DFT results

According to AMSET without the carriers' screening of phonons (r²SCAN's bands fitted to HSE06's, with spin-orbit coupling), CaFe2O4-type SrIn2O4 has an AMSET electron drift mobility at T = 900 K of 17 cm²/(V s), a (S²σ)_max (n-type, T = 900 K, AMSET) of 2.5 μW/(cm K²), a Seebeck coefficient calculated with AMSET at 900 K and an electron concentration of 10¹⁹ cm⁻³ of -261 μV/K, a peak n-type ZT at 900 K with an assumed lattice thermal conductivity of 0.18, an AMSET electron mobility along the second-best axis at 900 K of 17 cm²/(V s) and a polar optical phonon scattering rate of electrons in the pure crystal at 900 K of 350.7 per ps.
At the AMSET without the carriers' screening of phonons (r²SCAN's bands fitted to HSE06's, with spin-orbit coupling) level, NaCd4P3 (sodium cadmium phosphide) (R-3m) shows an AMSET electron drift mobility at T = 900 K of 82 cm²/(V s), a (S²σ)_max (n-type, T = 900 K, AMSET) of 7.2 μW/(cm K²), a Seebeck coefficient calculated with AMSET at 900 K and an electron concentration of 10¹⁹ cm⁻³ of -198 μV/K, a peak n-type ZT at 900 K with an assumed lattice thermal conductivity of 0.32, an AMSET electron mobility along the second-best axis at 900 K of 111 cm²/(V s) and a polar optical phonon scattering rate of electrons in the pure crystal at 900 K of 155.6 per ps.
At the AMSET without the carriers' screening of phonons (r²SCAN's bands fitted to HSE06's, with spin-orbit coupling) level, MgHgSeS (P3m1) (temperature: 900, bands: hse06, carriers: electrons, doping: 19) shows an AMSET electron drift mobility at T = 900 K of 47 cm²/(V s), an AMSET electron mobility along the second-best axis at 900 K of 50 cm²/(V s), a POP share of the total electron scattering rate at 900 K (pure crystal) of 96 %, a polar optical phonon scattering rate of electrons in the pure crystal at 900 K of 206.9 per ps, a μn from AMSET at 900 K and 10¹⁹ electrons/cm³ of 42 cm²/(V s) and an electrical conductivity σ calculated with AMSET for 10¹⁹ cm⁻³ electron doping at 900 K of 67 S/cm.
At the AMSET without the carriers' screening of phonons (r²SCAN's bands fitted to HSE06's, with spin-orbit coupling) level, chalcopyrite MgSiAs2 (I-42d) shows an AMSET electron drift mobility at T = 900 K of 65 cm²/(V s), a (S²σ)_max (n-type, T = 900 K, AMSET) of 31.8 μW/(cm K²), a Seebeck coefficient calculated with AMSET at 900 K and an electron concentration of 10¹⁹ cm⁻³ of -342 μV/K, a peak n-type ZT at 900 K with an assumed lattice thermal conductivity of 0.93, an AMSET electron mobility along the second-best axis at 900 K of 65 cm²/(V s) and a polar optical phonon scattering rate of electrons in the pure crystal at 900 K of 65.3 per ps.